Relaxed structures from a DFT study of Zr on Si's site near the interface of orthorhombic Hf0.5Zr0.5O2(100) on amorphous SiO2

They can include metastable forms and reference structures, such as a clean host or a free molecule. Learned potentials proposed many of the starting structures, and made any amorphous part.

A periodic cell (Hf50O348Si73Zr51, charge +2), relaxed in HSE06:
522
Lattice="11.3553 11.343 0 -11.2586 11.343 0 0 0 25.8547" pbc="T T T"
O -1.606 7.981 0.029
O -1.567 19.324 0.021
O -0.094 10.247 0.068
O -0.056 21.601 0.057
O 2.892 5.999 0.167
O -6.348 7.644 0.23
O 4.964 7.647 0.245
O -4.507 12.405 0.186
O 6.8 12.408 0.185
O 2.93 17.336 0.161
O 0.357 6.778 0.328
O -4.032 8.839 0.255
O 7.274 8.847 0.269
O -1.939 13.227 0.289
O 9.367 13.232 0.287
O 0.396 18.122 0.319
O -8.85 10.916 0.372
O 2.466 10.921 0.384
O -6.347 15.48 0.424
O 4.95 15.471 0.418
Zr 2.474 13.174 0.95
Hf 1.145 16.314 0.947
Zr -2.183 4.123 0.956
Hf 1.102 4.97 0.954
Hf -7.744 9.279 1.032
Zr -8.837 13.174 0.959
Zr -2.136 15.463 0.958
Hf 3.568 9.289 1.064
Zr -0.002 8.585 1.214
Zr 0.04 19.936 1.199
Zr 4.653 5.842 1.308
Zr -4.467 10.681 1.28
Zr 6.839 10.692 1.289
Zr 4.702 17.183 1.294
Hf -3.072 7.395 1.406
Hf -0.79 11.941 1.439
Hf 10.517 11.948 1.442
Hf -5.334 14.124 1.375
Hf 5.972 14.125 1.371
Hf -3.026 18.74 1.412
O -2.51 10.745 1.76
O 8.795 10.751 1.766
O -7.011 12.964 1.796
O 4.299 12.956 1.795
O -0.339 15.054 1.85
O -0.387 3.715 1.854
O -4.711 6.204 1.875
O 1.871 8.46 1.906
O -4.671 17.562 1.906
O 1.913 19.806 1.888
O -5.983 10.097 2.406
O 5.333 10.095 2.428
O -3.563 14.674 2.444
O 2.078 14.748 2.446
O 7.747 14.674 2.44
O 0.935 1.098 2.467
O 2.028 3.41 2.459
O 0.988 12.434 2.462
O -2.41 5.614 2.596
O -1.396 7.931 2.573
O -2.363 16.957 2.595
O -1.347 19.281 2.566
O 3.218 5.592 2.678
O -7.145 7.925 2.654
O 4.169 7.921 2.681
O -0.269 10.23 2.701
O 3.265 16.935 2.661
O -0.222 21.577 2.694
O -4.776 12.368 2.758
O 6.534 12.372 2.759
O 0.72 6.16 2.948
O 0.762 17.505 2.938
O -3.814 8.698 2.961
O 7.497 8.694 2.979
O 3.028 10.749 3.046
O -8.289 10.761 3.043
O -5.955 15.393 3.022
O 5.353 15.388 3.012
O -1.505 1.634 3.114
O -1.456 12.973 3.108
Zr 0.268 2.856 3.619
Zr 2.43 7.329 3.625
Zr -6.665 11.855 3.613
Zr 4.651 11.858 3.619
Zr 0.323 14.187 3.605
Zr 2.478 18.678 3.606
Zr -4.24 5.122 3.652
Zr -2.034 9.699 3.723
Zr 9.274 9.706 3.724
Zr -4.19 16.463 3.66
Hf 3.442 4.084 4.032
Hf -0.99 6.306 4.022
Hf -5.653 8.6 3.956
Hf 5.661 8.599 3.978
Hf -10.046 10.891 3.984
Hf 1.267 10.883 3.985
Hf -3.3 13.155 4.021
Hf 8.01 13.168 4.025
Hf 3.49 15.427 4.014
Hf -0.945 17.66 4.012
O -0.943 4.254 4.535
O -5.462 6.545 4.477
O 5.865 6.548 4.537
O 1.273 8.801 4.522
O -3.186 11.109 4.542
O -7.724 13.346 4.489
O 3.578 13.34 4.483
O -0.896 15.599 4.517
O 1.313 20.147 4.508
O 8.117 11.115 4.551
O 0.527 1.294 5.038
O -6.226 10.352 5.03
O 0.584 12.627 5.027
O 2.781 5.827 5.148
O -1.714 8.102 5.065
O 5.085 10.357 5.058
O -3.939 14.904 5.067
O 7.363 14.915 5.066
O 2.821 17.169 5.118
O -1.676 19.448 5.06
O -2.818 5.835 5.227
O 1.746 14.898 5.227
O -2.785 17.181 5.22
O 1.7 3.559 5.252
O -7.345 8.092 5.261
O 3.968 8.092 5.287
O -0.577 10.381 5.276
O -0.532 21.732 5.275
O -5.043 12.641 5.362
O 6.259 12.65 5.355
O 0.207 6.542 5.725
O -4.323 8.832 5.667
O 6.983 8.845 5.685
O -8.818 11.107 5.721
O 2.5 11.095 5.727
O -2.057 13.377 5.749
O -6.544 15.623 5.734
O 4.749 15.618 5.717
O 0.247 17.883 5.718
O 9.24 13.386 5.76
Zr -2.102 15.426 6.25
Zr -2.18 4.096 6.297
Zr 4.589 6.356 6.295
Zr 0.09 8.635 6.268
Zr -4.439 10.884 6.287
Zr 6.875 10.91 6.288
Zr -8.938 13.149 6.289
Zr 2.37 13.151 6.277
Zr 4.641 17.702 6.271
Zr 0.14 19.983 6.26
Hf -3.17 7.437 6.59
Hf -7.643 9.693 6.607
Hf 3.671 9.697 6.62
Hf -0.881 11.977 6.604
Hf 10.436 11.993 6.606
Hf 1.442 16.487 6.639
Hf -3.131 18.79 6.594
Hf 1.377 5.146 6.674
Hf -5.398 14.218 6.665
Hf 5.92 14.242 6.664
O -4.866 6.255 7.113
O 1.958 8.589 7.144
O 1.985 19.927 7.133
O -0.348 4.002 7.189
O -2.626 10.87 7.197
O 8.688 10.88 7.195
O -7.118 13.126 7.216
O 4.192 13.106 7.22
O -0.28 15.328 7.159
O -4.834 17.623 7.243
O 0.838 1.153 7.607
O -1.405 7.976 7.649
O 0.885 12.484 7.58
O -1.367 19.317 7.636
O 3.163 5.681 7.728
O -5.896 10.261 7.658
O 5.424 10.276 7.716
O -3.602 14.776 7.716
O 7.688 14.805 7.718
O 3.22 17.02 7.69
O -0.267 10.224 7.817
O -2.418 17.013 7.785
O -0.218 21.574 7.821
O -2.515 5.712 7.851
O -7.018 8.004 7.859
O 4.344 7.969 7.887
O 2.066 14.749 7.937
O 1.998 3.418 7.97
O -4.736 12.525 8.007
O 6.579 12.531 7.993
O 0.765 6.293 8.347
O -3.775 8.598 8.322
O 7.517 8.61 8.32
O 0.845 17.623 8.325
O -1.514 1.789 8.421
O 3.095 10.841 8.388
O -8.23 10.851 8.375
O -1.469 13.107 8.438
O 5.309 15.322 8.428
O -5.986 15.353 8.448
Zr -4.177 16.47 8.836
Zr -4.356 5.254 8.907
Zr 2.508 7.468 8.869
Zr -2.066 9.748 8.877
Zr 9.222 9.761 8.866
Zr 0.245 14.242 8.927
Zr 2.577 18.799 8.867
Zr 0.188 2.909 8.961
Zr -6.512 11.999 8.972
Zr 4.796 12.034 8.97
Hf -10.082 10.842 9.139
Hf 1.227 10.84 9.126
Hf -0.996 17.766 9.143
Hf -1.084 6.45 9.191
Hf -5.591 8.73 9.286
Hf 5.678 8.846 9.308
Hf 8.006 13.319 9.329
Hf 3.486 15.417 9.342
Hf 3.436 4.06 9.372
Hf -3.312 13.248 9.366
O 1.194 8.781 9.644
O 1.276 20.129 9.641
O -5.595 6.639 9.681
O -0.921 15.694 9.824
O -0.959 4.395 9.858
O 5.962 6.657 9.974
O -2.986 11.289 10.011
O 8.318 11.328 9.994
O -7.694 13.348 10.034
O 0.637 1.231 10.12
O 0.754 12.603 10.069
O 3.626 13.346 10.051
O -1.694 8.187 10.24
O 2.793 17.194 10.249
O -1.615 19.511 10.195
O 2.693 5.858 10.293
O -6.136 10.488 10.252
O -2.765 17.31 10.309
O -2.881 6.002 10.402
O 3.899 8.196 10.425
O -0.581 10.422 10.359
O 5.109 10.528 10.369
O -3.945 15.056 10.403
O 7.366 15.08 10.402
O -0.541 21.736 10.351
O -7.407 8.229 10.536
O -5.057 12.808 10.649
O 6.284 12.836 10.611
O 1.674 14.908 10.633
O 1.615 3.558 10.663
O -4.283 8.981 10.948
O 7.104 9.089 10.857
O 0.026 6.596 11.044
O 4.736 15.69 11.049
O 0.072 17.909 10.99
O -2.124 2.245 11.128
O -9.046 10.858 11.126
O 2.198 10.879 11.072
O -6.617 15.737 11.09
O -2.11 13.574 11.171
O 6.329 6.584 11.372
Zr 0.139 8.721 11.444
Zr 4.512 17.785 11.438
Zr 0.208 20.026 11.426
Zr -2.273 4.304 11.493
Zr 4.265 6.462 11.532
Zr -9.081 12.906 11.528
Zr 2.213 12.904 11.496
Zr -2.211 15.633 11.472
Zr 6.85 11.04 11.644
Hf 10.08 11.794 11.649
Zr -4.59 10.977 11.703
Hf -1.328 11.752 11.679
Hf -2.981 18.954 11.691
Hf -3.07 7.586 11.839
Hf 1.29 16.623 11.836
Hf 1.167 5.258 11.891
O -4.921 6.423 12.147
Hf -5.411 14.401 12.109
Hf 5.944 14.401 12.066
O 1.86 8.39 12.282
Hf -7.959 9.516 12.323
O 1.881 19.573 12.275
Hf 3.333 9.691 12.357
O -0.467 3.992 12.547
O -0.421 15.361 12.529
O 0.277 1.491 12.621
O -2.883 11.131 12.631
O 8.502 11.217 12.627
O 0.291 12.836 12.553
O 3.072 17.148 12.823
O -1.354 19.521 12.839
O 2.931 5.858 12.914
O 4.516 7.938 12.948
O -1.406 8.202 12.881
O 3.549 11.966 12.909
O -2.665 17.244 12.873
O -0.288 21.669 12.926
O -2.547 5.816 12.99
O -0.357 10.354 12.954
O -7.816 12.341 12.991
O -6.156 10.413 13.097
O 6.093 12.574 13.075
O -6.694 7.772 13.172
O -5.208 12.639 13.154
O 7.452 15.175 13.221
O -3.938 15.262 13.203
O 1.853 3.296 13.317
O 7.368 8.455 13.329
O 1.917 14.555 13.264
Si 0.251 2.866 13.446
O 5.348 10.27 13.45
Si 0.289 14.202 13.392
O -4.015 8.313 13.536
O 4.492 14.593 13.502
Si -5.203 7.274 13.565
O -6.787 14.779 13.58
O 0.73 5.872 13.827
Si 4.886 11.81 13.848
Si -6.489 11.864 13.804
O 0.866 17.17 13.763
Si -0.977 9.29 14.027
Si -0.923 20.61 13.989
Si -3.524 5.173 14.14
Si -3.611 16.644 14.07
O -8.621 9.846 14.18
Zr 5.863 8.199 14.289
O 2.795 9.826 14.3
Si 2.34 17.448 14.311
Si 3.126 3.5 14.424
Si 2.191 6.107 14.406
Si 3.175 14.805 14.373
O -4.894 17.579 14.417
O -4.849 6.044 14.6
O 0.32 8.729 14.803
O -0.26 13.971 14.84
O 0.335 20.045 14.807
O -0.331 2.652 14.882
O -2.1 9.603 15.141
O 9.18 9.56 15.1
O 2.958 16.197 15.144
O 2.836 4.872 15.226
O 2.546 7.432 15.246
Si 1.861 8.923 15.237
O 2.57 18.764 15.192
Si 1.905 20.249 15.18
O -6.52 12.005 15.427
O -2.723 16.464 15.409
O -2.65 4.994 15.48
O 4.837 12.056 15.455
O 2.878 13.65 15.469
O -8.422 13.677 15.507
O -10.943 11.624 15.999
O 0.39 11.61 15.995
Si -0.304 1.748 16.222
Si -0.222 13.086 16.192
O -1.812 7.355 16.443
Si -7.176 13.156 16.393
Si 4.118 13.197 16.398
O -6.224 14.48 16.54
O 5.038 14.535 16.542
O -1.761 18.696 16.456
Si -2.122 8.939 16.637
O -1.771 12.899 16.597
O 9.5 12.897 16.623
Si -2.046 20.28 16.616
Si -1.935 5.771 16.723
Si -1.921 17.104 16.677
O 1.799 20.868 16.691
O 1.747 9.525 16.75
O -0.547 16.296 16.941
O -0.542 5.009 17.05
Si 0.511 10.485 17.182
Si 0.583 21.825 17.157
O 0.483 2.623 17.326
O 7.717 9.116 17.335
O 0.568 13.979 17.282
O -3.782 14.392 17.319
O 7.482 14.412 17.306
O -3.545 9.141 17.43
O -0.885 9.669 17.408
O -0.84 21.03 17.392
Si -5.239 14.903 17.75
Si 6.036 14.949 17.75
O -7.593 12.724 17.898
O 3.694 12.74 17.892
Si -2.577 13.49 17.861
Si 8.685 13.52 17.867
Si -0.275 3.813 18.125
O -2.72 5.577 18.101
Si -0.218 15.158 18.07
O -5.187 16.487 18.126
O 6.103 16.521 18.14
O -2.663 16.889 18.078
O -10.437 11.296 18.512
O 0.807 11.339 18.523
O -1.635 3.111 18.696
O -3.17 12.264 18.704
O 8.063 12.308 18.718
O -1.542 14.43 18.687
Si -4.26 8.913 18.901
Si 7.072 8.901 18.866
Si -4.009 5.815 19.005
O 5.558 14.116 19.045
Si -3.946 17.131 18.991
O -5.713 14.086 19.054
O 7.306 7.367 19.243
O -5.872 9.055 19.191
O 5.465 9.053 19.167
O 0.61 4.323 19.345
O -4.021 7.381 19.307
O 0.657 15.741 19.263
Si -7.012 13.179 19.362
Si 4.272 13.198 19.359
O 1.27 6.877 19.687
O 1.304 18.268 19.688
O 7.839 9.931 19.831
O -3.548 9.95 19.912
O 0.578 9.354 20.049
Si 0.294 10.923 20.002
Si -2.828 11.383 20.009
Si 8.486 11.403 19.981
Si 0.354 22.297 19.989
O 10.064 11.294 20.06
O 4.754 11.891 20.146
O 0.565 20.721 20.115
O -1.261 11.185 20.151
O -6.545 11.873 20.158
Si 1.179 16.793 20.342
O -3.884 5.044 20.408
Si 1.136 5.418 20.377
O -8.246 8.735 20.426
O 3.095 8.686 20.395
O -7.969 13.99 20.401
O 3.303 13.99 20.398
O -3.82 16.401 20.413
Si 1.554 8.21 20.563
Si -6.639 8.79 20.619
Si 4.694 8.783 20.604
Si 1.577 19.586 20.59
O 2.604 5.067 20.913
O 2.646 16.423 20.873
O 1.021 11.746 21.163
O -10.286 11.785 21.153
O -6.201 15.712 21.223
O 5.09 15.685 21.231
O 8.003 12.14 21.307
O -3.295 12.213 21.285
Si 3.551 3.894 21.436
O -6.134 7.44 21.36
O 5.221 7.45 21.356
Si 3.572 15.245 21.425
O 0.176 5.521 21.68
O -6.261 9.928 21.713
O 5.061 9.936 21.679
Si -6.579 11.498 21.736
Si 4.724 11.504 21.723
Si 6.603 15.934 21.688
Si -4.693 15.954 21.698
O 0.221 16.864 21.651
O 1.076 7.935 22.089
O 1.11 19.274 22.111
O 7.253 14.566 22.225
O -4.059 14.59 22.256
O 3.297 11.746 22.374
O -8.009 11.762 22.378
Si -4.036 12.997 22.446
Si 7.271 12.978 22.441
Si -9.579 11.989 22.575
Si 1.727 11.965 22.581
O -5.522 12.385 22.574
O 5.777 12.383 22.571
O -4.814 5.748 22.823
Si 0.461 6.624 22.838
O -4.751 17.11 22.834
Si 0.497 17.949 22.832
Si -5.84 7.003 22.893
Si 5.482 7.022 22.901
O 3.35 3.66 23.032
O 3.35 15.017 23.017
O 1.379 2.119 23.176
O 1.415 13.437 23.174
O 4.105 6.686 23.661
O -0.891 6.776 23.702
O -10.084 10.912 23.686
O 1.237 10.887 23.697
O 4.146 18.003 23.663
O -0.858 18.095 23.694
O -5.124 8.193 23.752
O 6.186 8.216 23.763
O 8.127 12.75 23.799
O -3.177 12.751 23.799
O 1.629 6.224 23.865
O 1.663 17.541 23.858
Si 2.496 2.84 24.142
Si 2.523 14.18 24.134
Si 2.844 6.941 24.675
Si 2.879 18.266 24.662
O -7.956 13.077 24.982
O 3.348 13.084 24.969
O 2.685 8.466 25.184
O 2.723 19.796 25.163
Si -1.101 6.443 25.287
Si -5.409 8.665 25.25
Si 5.896 8.674 25.267
Si -10.163 11.093 25.271
Si 1.153 11.081 25.28
Si -3.322 13.246 25.301
Si 7.985 13.249 25.299
Si -1.065 17.783 25.284
O 1.87 3.573 25.506
O -0.613 4.799 25.543
O 1.9 14.91 25.498
O -0.576 16.14 25.543
O -6.08 10.089 25.636
O 5.225 10.097 25.658
O -3.809 14.745 25.67
O 7.498 14.748 25.666
O 0.598 1.213 25.802
O -2.649 5.896 25.837
O 0.648 12.547 25.798
O -2.612 17.239 25.844
